First-principles data

1. magnesium silicide (Fm-3m), p-type transport: PBEsol on HSE06 bands+SOC (remark: The mobility isn't shown to be converged with the carriers' mesh of wavevectors; The power factor isn't converged with the carriers' mesh of wavevectors) 300 K effective density of states of the band 4.2 ×10¹⁹ per cm³, calculated Seebeck coefficient S at 300 K and 1 × 10¹⁸ cm⁻³ 510 μV K⁻¹, modeled maximum power factor at 300 K 52 μW/(cm K²), electronic dielectric constant 14.0, static dielectric constant 21.8, high-energy cut-off of the phonon spectrum 43 meV
2. chalcopyrite-type CuN2P, p-type transport: PBEsol on HSE06 bands+SOC (remark: The mobility isn't shown to be converged with the carriers' mesh of wavevectors) 300 K effective density of states of the band 39 ×10¹⁹ per cm³, calculated Seebeck coefficient S at 300 K and 1 × 10¹⁸ cm⁻³ 690 μV K⁻¹, modeled maximum power factor at 300 K 26 μW/(cm K²), electronic dielectric constant 5.70, static dielectric constant 10.1, high-energy cut-off of the phonon spectrum 140 meV
3. Se5Te (C2), p-type transport: PBEsol on HSE06 bands+SOC (remark: The mobility isn't shown to be converged with the carriers' mesh of wavevectors; Its two meshes differ by a factor of 1.5 or more, so the mobility and what follows from it may be far off; The power factor isn't converged with the carriers' mesh of wavevectors) 300 K effective density of states of the band 3.4 ×10¹⁹ per cm³, calculated Seebeck coefficient S at 300 K and 1 × 10¹⁸ cm⁻³ 430 μV K⁻¹, modeled maximum power factor at 300 K 16 μW/(cm K²), electronic dielectric constant 12.5, static dielectric constant 15.4, high-energy cut-off of the phonon spectrum 30 meV
4. gamma-indium monoselenide, conduction electrons: PBEsol on HSE06 bands+SOC (remark: The mobility isn't shown to be converged with the carriers' mesh of wavevectors) 300 K effective density of states of the band 0.11 ×10¹⁹ per cm³, calculated Seebeck coefficient S at 300 K and 1 × 10¹⁸ cm⁻³ -210 μV K⁻¹, modeled maximum power factor at 300 K 9.0 μW/(cm K²), electronic dielectric constant 7.10, static dielectric constant 9.6, high-energy cut-off of the phonon spectrum 28 meV